regular Hf–O bond near the interface between amorphous InGaZn4O7 and amorphous HfO2 on top of it (1.7 Å into the amorphous HfO2 from interface 2, total charge 0, reaction: among the atoms of Hf-O + HF, a step that breaks In-F, Zn-F, Hf-O, Hf-O and O-H and forms Zn-O, O-H, Hf-F and Hf-F) was studied in r²SCAN+rVV10 (remark: one path at one site in one model; may include a change elsewhere in the stack; not checked against measurements), where its energy of the initial state relative to the neutral site alone and HF in the gas equals -0.80 eV and its energy of the final state relative to the neutral site alone and HF in the gas equals 0.17 eV.
regular In–O bond near the interface between amorphous InGaZnO4 and amorphous SiO2 on top of it (1.8 Å into the amorphous InGaZnO4 from interface 1, total charge 0, reaction: among the atoms of In-O + HF, a step that breaks In-O, In-O, Zn-O, Zn-F, Zn-O and O-H and forms In-O, In-F, Zn-O, Zn-O and O-H) was studied in HISS (remark: one path at one site in one model; may include a change elsewhere in the stack; not checked against measurements), where its energy of the initial state relative to the neutral site alone and HF in the gas equals -0.15 eV and its energy of the final state relative to the neutral site alone and HF in the gas equals -0.34 eV.
regular Zn–O bond near the interface between amorphous InGaZnO4 and amorphous HfO2 on top of it (0.4 Å into the amorphous HfO2 from interface 1, total charge 0, reaction: among the atoms of Zn-O + HF, a step that breaks Ga-O, Ga-O, Zn-O, Zn-O, O-H, Hf-O and Hf-O and forms Zn-O, O-H and Hf-O) was studied in RPBE (remark: one path at one site in one model; not checked against measurements), where its energy of the initial state relative to the neutral site alone and HF in the gas equals -0.16 eV and its energy of the final state relative to the neutral site alone and HF in the gas equals -0.14 eV.